DFT results

| crystal | symmetry | case | theory | result |
|---|---|---|---|---|
| VMoNi12Ga2 | I4/mmm | - | PBEsol+DMFT | largest persistent d-electron local moment in the paramagnet 0.335 μ_B; largest instantaneous d-electron local moment 1.899 μ_B; quasiparticle mass renormalization 1.385 |
| VGaMn₃Se₈ | R3m | point defect Vac_Se⁰ (next to 3 Mn), 26-atom supercell | PBEsol+DMFT | largest persistent d-electron local moment in the paramagnet 3.348 μ_B; largest instantaneous d-electron local moment 3.537 μ_B |
| Ni₅Ir₂Mn₂ | C2/m | - | PBEsol+DMFT | largest persistent d-electron local moment in the paramagnet 3.326 μ_B; largest instantaneous d-electron local moment 3.547 μ_B |
| FeIrPt6 | C2/m | - | PBEsol+DMFT | largest persistent d-electron local moment in the paramagnet 2.822 μ_B; largest instantaneous d-electron local moment 2.995 μ_B |
| Ga₂Ir₄TiHf | Cmmm | - | PBEsol+DMFT | largest persistent d-electron local moment in the paramagnet 0.000 μ_B; largest instantaneous d-electron local moment 1.498 μ_B; quasiparticle mass renormalization 1.026 |
| Rh₂CoFe₅ | I4/mmm | - | PBEsol+DMFT | largest persistent d-electron local moment in the paramagnet 2.489 μ_B; largest instantaneous d-electron local moment 2.735 μ_B |
| Rh₂PtCdO₆ | Cmmm | point defect V_Rh⁰, 30-atom supercell | PBEsol+DMFT | largest persistent d-electron local moment in the paramagnet 0.820 μ_B; largest instantaneous d-electron local moment 1.560 μ_B |
| Hf2Zr3TiN6 | C2/m | Ta substituting for Hf, 1 in 6 | PBEsol+DMFT | largest persistent d-electron local moment in the paramagnet 0.131 μ_B; largest instantaneous d-electron local moment 1.428 μ_B |